DFT (PBEsol) gives Si2SeS3 (space group C2) a hole mass (harmonic mean over directions) of 1.069 m_e, a shear modulus (Hill average) of 18.24 GPa, a Young's modulus (Hill average) of 44.31 GPa, a highest zone-centre vibration of the computed cell of 533.1 cm⁻¹, an energy of mixing from SiS2 and SiSe2 in the I-42d structure of 4.942 meV/atom and a Poisson's ratio (Hill average) of 0.214.

DFT (PBEsol) predicts that K₂RbP (space group Fm3̄m) has a shear modulus (Hill average) of 9.37 GPa, a Young's modulus (Hill average) of 23.83 GPa, an elastic constant C11 of 23.99 GPa, an elastic constant C12 of 14.06 GPa and an elastic constant C44 of 14.31 GPa.

SOGGA gives CsCaH2F (space group P4/mmm) an elastic Debye temperature of 325.0 K.

hybrid DFT (HSE06) predicts that AlNi₄As₃ (space group P6̄m2) has a density of states within about 0.2 eV of the Fermi level of 0.352 states/eV per atom.

PBEsol+DMFT gives Ni₅Mn (space group Cmmm) a largest lasting moment of a d shell in the paramagnet of 3.483 μB and a largest instantaneous moment of a d shell of 3.655 μB.

r2SCAN+rVV10 predicts that Ru₂Ni₂Sr₂Si₃Ge (space group C2) has a calculated band gap of 0.00 eV.

MS1 gives Li2CdSiS3Te (space group Cm) an electron effective mass of 0.27 electron masses.

PET-MAD-S 1.6 (machine-learned potential) gives BaLaPd2P2 (space group P-3m1) (at 1.5 GPa) a volume of 22.2 Å³ per atom.